Simulation summary

Within RPBE, the (22-47) twin boundary in WC-type TaN (remark: not checked against measurements; a lower structure may exist) is found to have a separation work of 3.23 J m-2.
the Σ17 (410) symmetric tilt GB about [001] in CsCl-type NiAl was studied in RPBE (remark: not checked against measurements), where its separation work equals 2.94 J m-2.
the Σ = 9 (5 5 11)_1/(1 1 13)_2 asymmetrical tilt boundary about [11̄0] in f.c.c. rhodium was studied in RPBE (remark: not checked against measurements; may depend on the cell's size), where its separation work equals 3.34 J m-2.
the Σ19 (331)[11̄0] STGB in fcc Cu was studied in RPBE (remark: not checked against measurements), where its separation work equals 1.88 J m-2.
Within DFT (r2SCAN), the Σ85 (11 7 0)[001] symmetric tilt grain boundary in bcc W (remark: not checked against measurements) is found to have a separation work of 5.09 J m-2.
the Σ3 (55-7)/(-1-13)[1-10] asymmetric tilt grain boundary in fcc Ir was studied in DFT-PBEsol (remark: not checked against measurements), where its separation work equals 4.77 J m-2.
Within DFT-PBEsol, the Σ11 (441)/(-2-25)[1-10] asymmetric tilt grain boundary in bcc Mo (remark: not checked against measurements) is found to have a separation work of 4.59 J m-2.